Calculated properties

Within GGA-PBEsol, a (010)-oriented film of Ge1 Mo1 Pt2 Si2 (thickness t ≈ 9 Å (ordered-cell indices), V substitution at the outermost Si sites) is found to have a mean distance to the nearest neighbour of 2.440 Å, a height between the outermost atoms of 8.481 Å and a distance from a replaced site to the nearest atom of the rest of the film of 2.451 Å.
Hf2 Pt1 Si2(100) surface (P4/mbm) (film 6.3 angstroms in thickness) was studied in HSE, where its calculated band gap equals 0.39 eV.
Ga5 Pt1 Rh4(110) surface (P4/mmm) (film 6.2 angstroms in thickness) was studied in HSE, where its calculated band gap equals 0.00 eV.
The neutral carbon vacancy in Au1 C2 Ga1 Ti4 (P-6m2) (periodic cell with 32 atoms) was studied in r²SCAN, where its mean outward shift of the defect site's first shell of neighbours equals 0.066 Å and its largest shift of a host atom equals 0.081 Å.
Cr4 Mg1 Mn1 Se8 (I-4m2) was studied in HISS, where its calculated widest gap near the Fermi level equals 1.614 eV, its calculated gap between filled and empty levels equals 1.614 eV and its largest spin moment on one atom equals 4.566 μB.
Within GGA-PBEsol, N5 Zr4(100) surface (I4/m) (film 14.4 angstroms in thickness) is found to have a density of states within about 0.2 eV of the Fermi level of 0.172 states/eV per atom.
Ni8 Pt1(100) surface (I4/mmm) (film 11.2 angstroms in thickness) was studied in GGA-PBEsol, where its density of states within about 0.2 eV of the Fermi level equals 1.747 states/eV per atom, its spin polarisation near the Fermi level equals -74.49 % and its largest spin moment on one atom equals 0.772 μB.
Cu2 O2 S1 Se1 Y2 (Imma) was studied in MACE-MPA-0+D3(BJ) (machine-learned potential), where its transverse speed of sound in a polycrystal equals 2.369 km/s and its elastic Debye temperature equals 316.9 K.
The neutral germanium vacancy (site 1 of 3) in ordered Ge0.75Si0.25 (P21/m) (+2% biaxial epitaxial strain on (001), i.e. {10-10} of the hexagonal parent, 32-atom simulation cell) was studied in GGA-PBEsol, where its mean outward shift of the defect site's first shell of neighbours equals -0.323 Å and its largest shift of a host atom equals 0.680 Å.
Within rev-vdW-DF2, an arsenic-on-sulfur substitution (site 2 of 2) in Ge3 S1 Te2 (P1) (1 in every 8 substituted) is found to have a calculated widest gap near the Fermi level of 0.287 eV and a calculated gap between filled and empty levels of 0.000 eV.
Cr2 Hf1 N4 V1 (R3m) was studied in r²SCAN (remark: doubtful), where its magnetic moment equals 0.91 μB/atom.
La3 Ni4 Si2(010) surface (C2/m) (film 6.0 angstroms in thickness) was studied in HSE, where its calculated band gap equals 0.00 eV.